r2SCAN gives ordered Ba1.5Sr0.5SnO3 (P-3m1, No. 164) a density of 5.75 g/cc, an energy relative to competing phases of 14 meV/atom and a cohesive energy of 5.09 eV per atom.
r2SCAN+DMFT at 600 K with a fixed double counting, paramagnetic gives Fe3NiP2 (Pmc2_1, No. 26) an Eg (DMFT, paramagnetic) of 0.0 eV, a largest DMFT instantaneous local moment m_inst along the spin quantisation axis of 1.97 μB and a largest screened local moment along one axis from paramagnetic DMFT of 1.08 μB.